{"compound": "trigonal intermetallic FeCoNi2", "space_group": "P-3m1, trigonal", "system": "Fe_Co⁰, 36-atom cell", "method": "DFT-r2SCAN", "electronic density of states near the Fermi level (within about 0.4 eV) [states/eV per atom]": 0.895, "spin polarization near the Fermi level [%]": -67.36, "total magnetic moment per cell [μB]": 55.48, "max. atomic spin moment ms [μB]": 3.042}